Simulation summary

Si0.5Ge0.5(100)-(2×1), with one F on each dimer atom, etch step (*Ge)(*Si)GeF2 + HF(g) → (*Si)GeF3 + *GeH (HF breaking the Ge-Ge back bond; once the site has reacted with 1 F2), at the Ge that starts bonded to F at 1.72, F at 1.78, Si at 2.40 and Ge at 2.43 Å, whose 2.43 Å bond breaks, 1.22 nm² cell / r2SCAN+rVV10 (remark: one random arrangement of the alloy) / length of the new Ge-F bond in the product: 1.71 Å / length of the new Ge-H bond in the product: 1.54 Å